{"compound": "gaseous Si(GeH3)(OMe)3", "system": "name: (germyl)trimethoxysilane", "method": "ωB97X-D3(BJ)", "largest O-Si-O angle [degrees]": 112}
{"compound": "gaseous SiCl(OH)3⁺", "system": "doublet, cation of: chlorotrihydroxysilane", "method": "ωB97X-D3(BJ)", "largest O-Si-O angle [degrees]": 117}